Computed values

Compound; Case; Method; Remark; Result
silicon (space group Fd-3m) substitutionally doped with bismuth to 7.7×10²⁰ atoms/cm³ (1.56 atomic percent); neutral dopants in a periodic supercell, undoped r2SCAN lattice parameters, without SOC; LAK on r2SCAN geometries; not checked against measurements; M_rms·V_cell for dopant scattering of electrons (q = 0.58 Å⁻¹, states 0.04 eV from Ec) 47 eV Å³
the gas-phase dissociative electron attachment e⁻ + ZnCl(OEt) → ZnCl + OEt⁻; -; B2GP-PLYP-D3(BJ)//ωB97X-D3(BJ); not checked against measurements; thermochemical threshold at 0 K 1.92 eV
wurtzite gallium nitride; vacancy–F defect pair (VGa–FN), charge +2, spin 3/2, about Cs symmetry, nucleus: Ga with 4 N at 1.93 to 1.94 Å, 1.94 Å from the atom with the most spin, mean of 2 alike; HSE06 hybrid DFT; "a state with opposed spins is lower; the ground state is unsure; the isotropic part lacks core polarization"; "A_iso(⁶⁹Ga) -32.9 MHz; axial hyperfine coupling constant b of ⁶⁹Ga (with A∥ = a + 2b) 1.16 MHz"
free-standing (100) slab of tetragonal (P42/nmc) Hf0.5Zr0.5O2 with 8 cation layers; orientation referred to a 3.6 Å × 3.6 Å × 5.2 Å cell, cation planes alternately Hf and Zr, 1 surface O per 37 Å² on each face replaced with 2 F apiece; HSE06 on r2SCAN+rVV10 geometries; "not checked against measurements; it may have no barrier to the lower form; rough, as the bare film leaves this phase; only metastable"; total-energy change per oxygen atom of the bare film replaced by 2 F, with uptake of HF and release of H2O (exothermic if negative) -2.220 eV